Computed values

low-density amorphous InGaZnO4 (4.75 g/cm³), hydroxyl's O at interstitial H (charge +1); HSE06 on r2SCAN geometries (remark: such values missed their lab check; a learned potential made the glass; some sites aren't minima in HSE06; some sites include a lasting rearrangement of the glass); size of the quadrupole coupling C_Q of ¹⁷O (mean over the 3 sites where it's bonded to 2 In and 1 Ga) 5.21 MHz; size of the quadrupole coupling C_Q of ¹⁷O (mean over the 3 sites where it's bonded to 2 In and 1 Zn) 6.14 MHz; size of the quadrupole coupling C_Q of ¹⁷O (mean over the 3 sites where it's bonded to 3 In) 5.29 MHz; size of the quadrupole coupling C_Q of ¹⁷O (mean over the 3 sites where it's bonded to 1 In and 1 Ga) 6.66 MHz; size of the quadrupole coupling C_Q of ¹⁷O (mean over the 3 sites where it's bonded to 1 In, 1 Ga and 1 Zn) 5.94 MHz; size of the quadrupole coupling C_Q of ¹⁷O (mean over the 7 sites where it's bonded to 1 In and 2 Zn) 5.19 MHz